Calculated properties

Calculations on a La-for-Zr substitution in monoclinic ZrO$_{2}$ (space group P2$_{1}$/c, No. 14) (charge +1, spin 1, about C1 symmetry, nucleus: O with 2 Zr at 2.05 to 2.24 Å, 1 O at 2.29 Å and 1 La at 2.36 Å, with the most spin, mean of 2 alike) with HSE06 (remark: a lower, rearranged state exists) yield a principal component of A(¹⁷O) with the smallest absolute value of 9.71 MHz, a ¹⁷O principal hyperfine coupling constant (middle by magnitude) of 10.1 MHz, an oxygen-17 hyperfine interaction tensor eigenvalue farthest from zero of -111 MHz and a core contribution to the ¹⁷O Fermi contact term of 34.6 MHz. Calculations on an extra Ba atom in organosilicate glass (SiCOH) with two methyl groups to three Si (mean over cells' lowest sites) with r²SCAN (remark: not checked against measurements; the glass is a bond-switching model) yield a trap level E$_{t}$ − E$_{v}$ (2+/0) of 4.05 eV. With HSE06, we obtain for a Mo interstitial in monoclinic HfO$_{2}$ (spin-polarized, total moment 1 μB at charge state -3 and 0 μB at charge state -4) (remark: one charge is never the lowest (negative U)) a trap level E$_{t}$ − E$_{v}$ (3-/4-) of 5.59 eV and a trap depth E$_{c}$ − E$_{t}$ (3-/4-) of 0.13 eV. With PBE0-D3(BJ)/SMD//B3LYP-D4 with no outer waters, we obtain for the aqueous conversion of [Al(C4H3O6)(H2O)3] (octahedral, singlet, ligand bound by 1 alcohol O and 2 carboxyl O, protonated at alcohol O) to [Al(C4H4O6)(OH)(H2O)3] (octahedral, singlet, ligand bound by 1 alcohol O and 1 carboxyl O, protonated at alcohol O and carboxyl O) (balanced by liquid water; ligand, in any protonation state: L-tartrate) (remark: not checked against measurements) a standard-state Gibbs free energy change (25 °C) of 21.2 kJ mol⁻¹. Calculations on rutile PtO$_{2}$ (r²SCAN geometry) with PBEsol (remark: it has a gap, or nearly one, in some functional, so may be no metal; the lattice has imaginary phonons at 295 K in one or more functionals) yield an average carrier speed at the Fermi level of 3.00 ×10⁵ m/s. With LAK on r2SCAN geometries, we obtain for an O atom (bonded to 1 Ga and 2 Zn; 2.77 Å from the defect) at an O vacancy (charge 0; the missing O was bonded to 1 In, 1 Ga and 2 Zn; nearest metals Ga at 1.7 Å, Zn at 1.7 Å, In at 1.8 Å, Zn at 2.3 Å and In at 3.4 Å) in amorphous In-Ga-Zn oxide (In:Ga:Zn = 1:1:2) (remark: such values missed their lab check; a learned potential made the glass) a ¹⁷O QCC (C_Q) of 3.61 MHz. With ωB97X-D3(BJ), we obtain for gaseous IrI(CO)2⁻ (doublet, anion of: dicarbonyliodoiridium) a zero-point energy E$_{ZP}$ of 0.447 eV, a lowest harmonic frequency of 23 cm-1 and a highest harmonic frequency ω$_{max}$ of 2024 cm-1. With HSE06, we obtain for interstitial Cu at the Σ5 (310)[001] symmetric tilt grain boundary in diamond-cubic Si (charge 0e, solute coverage 1/0.94 nm⁻²) (remark: not checked against measurements) an E$_{seg}$,min (from a bulk Si interstitial site, negative if bound) of -0.40 eV.